Computed values

Crystal; Space group; Method; Result
ordered PtSi0.75Ge0.25; Pm; r2SCAN; "mean distance from Si to its 8 nearest neighbours 2.626 Å; mean distance from Ge to its 8 nearest neighbours 2.666 Å"
Ga5Sc4Si3; Cm; r2SCAN; "mean distance from Si to its 8 nearest neighbours 2.814 Å; mean distance from Ga to its 8 nearest neighbours 2.810 Å"